crystal; symmetry; case; theory; remark; result
InGa3PNSb2; Pmm2; -; PET-OMAD-S (machine-learned potential); -; "Hill shear modulus 23.58 GPa; polycrystalline Young's modulus (Hill) 63.60 GPa; Hill-averaged Poisson ratio 0.349; Vickers hardness HV from an empirical formula 3.561 GPa; polycrystalline P-wave velocity 4.218 km s⁻¹; S-wave velocity of the polycrystalline material 2.033 km s⁻¹"
MgRh2CoC; P4/mmm; -; SevenNet-l3i5 (machine-learned potential); -; "Hill shear modulus 57.67 GPa; polycrystalline Young's modulus (Hill) 158.5 GPa; elastic constant C11 338.7 GPa; elastic constant C12 141.6 GPa; elastic constant C13 156.3 GPa; elastic constant C33 302.3 GPa"
ScVCu4Ga2; P4/mmm; -; MACE-MPA-0 (machine-learned potential); not the ground state; "Hill shear modulus 35.06 GPa; polycrystalline Young's modulus (Hill) 94.55 GPa; elastic constant C11 167.0 GPa; elastic constant C12 44.38 GPa; elastic constant C13 98.96 GPa; elastic constant C33 118.7 GPa"
LiAgScAlSe4; Aem2; -; PET-MAD-S 1.6 (machine-learned potential); -; "Hill shear modulus 9.98 GPa; polycrystalline Young's modulus (Hill) 27.62 GPa; max. Γ phonon freq. (computed cell) 391.6 cm-1; E − E(I-4 ordering) 55.26 meV per atom; Hill-averaged Poisson ratio 0.384; polycrystalline P-wave velocity 3.603 km s⁻¹"
In3PAs2; I-4m2; -; SevenNet-0+D3(BJ) (machine-learned potential); -; "Hill shear modulus 21.78 GPa; polycrystalline Young's modulus (Hill) 57.88 GPa; elastic constant C11 88.89 GPa; elastic constant C12 37.22 GPa; elastic constant C13 44.51 GPa; elastic constant C33 76.94 GPa"
RhZn7; Fm-3m; -; SG4; -; "Hill shear modulus 44.68 GPa; polycrystalline Young's modulus (Hill) 119.8 GPa; elastic constant C11 155.1 GPa; elastic constant C12 110.7 GPa; elastic constant C44 71.22 GPa; Hill-averaged Poisson ratio 0.341"
SrCuTiH6; F-43m; -; PET-OMat-S (machine-learned potential); -; "Hill shear modulus 22.07 GPa; polycrystalline Young's modulus (Hill) 58.35 GPa; elastic constant C11 73.22 GPa; elastic constant C12 45.45 GPa; elastic constant C44 30.10 GPa; Hill-averaged Poisson ratio 0.322"
HgInPS; R3m; on the lattice of HgInPSe; DFT (PBEsol); -; "Hill shear modulus 24.62 GPa; polycrystalline Young's modulus (Hill) 62.72 GPa; elastic constant C11 80.84 GPa; elastic constant C12 27.62 GPa; elastic constant C13 24.95 GPa; elastic constant C33 100.1 GPa"